When rhombohedral I6PtRa in R-3, #148 is calculated with r2SCAN+rVV10, the formation energy is -0.85 eV per atom.